Simulation summary

Q: What does optB86b-vdW give for a bilayer of α-In2Se3-type Al2Te3 (fourfold side down) on α-In2Se3-type Al2Te3 (fourfold side up) in AcBbA BaAcB stacking (stacking listed bottom to top, anions in uppercase) (remark: not checked against measurements)?
A: The interlayer shear mode of rigid layers is 11.0 1/cm and the rigid-layer compressional mode frequency is 21.2 1/cm.

Task: estimate the optB86b-vdW result for a bilayer of H-MoSTe (Te-Mo-S from the bottom) on H-MoSTe (S-Mo-Te from the bottom) in AbA CbC stacking (stacking listed bottom to top, anions in uppercase) (remark: not checked against measurements).
Answer: interlayer shear mode of rigid layers 6.1 1/cm and rigid-layer compressional mode frequency 25.6 1/cm